AlB4N5 (R3m), -1% biaxial strain in the (0001) plane | r2SCAN | lattice strain perpendicular to the (0001) planes 0.206 %
cubic CaYCuZn (F4̄3m) | PET-OMat-S (machine-learned potential) | formation enthalpy -0.20 eV per atom